DFT results

[HSE06-D3(BJ)//r2SCAN+rVV10] Si(111), with one H on each top Si atom, etch step (*Si)3Si• + CF4(g) → (*Si)3SiF + CF3(g) (the dangling bond taking F from CF4), 1.15 nm² cell (remark: its k-points omit Γ, so the gap may be too wide): E_LUMO − E_vac of the slab (after the step, any gaseous product desorbed) = -3.66 eV
[HSE06-D3(BJ)//r2SCAN+rVV10] (0001) face of alpha-quartz SiO₂ bearing 9.7 fluorine atoms per square nanometer, etch step (*O)SiF3 + HF(g) → *OH + SiF4(g) (HF breaking the last Si-O back bond; once the site has reacted with 1 HF), 1.44 nm² cell (remark: one edge is a state of the slab's back): E_LUMO − E_vac of the slab (after the step, any gaseous product desorbed) = -2.44 eV